Relaxed structures from a DFT study of one Re atom on free-standing monolayer 1H-WSe2 with one Se vacancy in the upper face

They can include metastable forms and reference structures, such as a clean host or a free molecule. Learned potentials proposed many of the starting structures, and made any amorphous part.

A slab (Se53W27), relaxed in r2SCAN+rVV10:
80
Lattice="14.8463 8.5715 0 -14.8463 8.5715 0 0 0 17" pbc="T T F"
Se -0.021 0.022 6.715
Se -4.973 2.881 6.941
Se -1.681 2.855 6.89
Se 1.64 2.853 6.891
Se 4.931 2.882 6.94
Se -9.917 5.736 6.929
Se -3.322 5.73 6.947
Se -0.021 5.738 6.93
Se 3.28 5.73 6.947
Se 9.876 5.736 6.93
Se -11.585 8.616 6.89
Se -8.274 8.598 6.947
Se 8.232 8.598 6.947
Se 11.542 8.615 6.89
Se -0.021 11.447 6.94
Se -3.314 11.453 6.947
Se 3.272 11.453 6.947
Se -1.642 14.311 6.891
Se 1.601 14.312 6.89
Se -6.619 5.738 6.954
Se 6.577 5.738 6.954
Se -4.97 8.594 6.962
Se -1.672 8.593 6.954
Se 1.63 8.593 6.954
Se 4.928 8.594 6.962
Se -6.618 11.45 6.954
Se 6.576 11.45 6.954
W -1.554 0.907 8.489
W 1.51 0.906 8.489
W -0.021 15.397 8.49
W -6.617 3.83 8.615
W -3.308 3.807 8.596
W -0.021 3.791 8.555
W 3.267 3.807 8.596
W 6.575 3.83 8.615
W -11.603 6.709 8.555
W -8.281 6.693 8.609
W -4.966 6.682 8.621
W -1.668 6.676 8.609
W 1.626 6.676 8.609
W 4.924 6.682 8.621
W 8.239 6.693 8.609
W 11.561 6.709 8.555
W -9.947 9.548 8.595
W -6.627 9.546 8.621
W -0.021 9.549 8.615
W 6.585 9.546 8.621
W 9.904 9.548 8.596
W -3.316 9.553 8.621
W 3.274 9.553 8.621
W -4.96 12.412 8.609
W -1.655 12.426 8.596
W 1.613 12.426 8.596
W 4.918 12.412 8.609
Se -1.612 2.771 10.209
Se 1.571 2.771 10.209
Se -11.691 8.597 10.209
Se 11.649 8.597 10.21
Se -1.605 14.412 10.209
Se 1.564 14.413 10.209
Se -4.951 2.869 10.272
Se 4.91 2.869 10.271
Se -6.629 5.738 10.279
Se -3.306 5.707 10.275
Se -0.021 5.685 10.253
Se 3.264 5.707 10.274
Se 6.587 5.738 10.279
Se -9.963 5.762 10.253
Se 9.921 5.762 10.253
Se -8.302 8.596 10.274
Se -4.97 8.594 10.285
Se -1.667 8.585 10.279
Se 1.625 8.585 10.279
Se 4.928 8.594 10.285
Se 8.26 8.596 10.275
Se -6.614 11.458 10.279
Se -3.302 11.478 10.274
Se -0.021 11.472 10.271
Se 3.259 11.478 10.274
Se 6.571 11.459 10.279
